Calculated properties

Q: What does DFT (LDA) give for Cr3TlB4 [Pmmm]?
A: The calculated band gap is 0.00 eV.

Task: estimate the PBE+U result for Ba5ScMn2O10 [I4/mmm].
Answer: total magnetic moment per atom 0.39 μB per atom

Task: estimate the DFT-r2SCAN result for Ba2ZrTiO6 [Fm-3m] (+1.5% uniaxial strain along [110]).
Answer: harmonic mean of the directional hole effective masses 1.257 m_e, strain energy 2.534 meV per atom and uniaxial tensile stress (negative in compression) 3.916 GPa

Task: estimate the PET-MAD-S 1.6 (machine-learned potential) result for Na3LiS4 [P-6m2] (-3% [0001] uniaxial strain, lateral dimensions fixed).
Answer: strain energy 3.472 meV per atom and uniaxial tensile stress (negative in compression) -1.864 GPa